PdSi2Ti(010) surface (space group No. 11), 3.5 Å film / DFT-PBEsol / surface energy 1.56 J m⁻²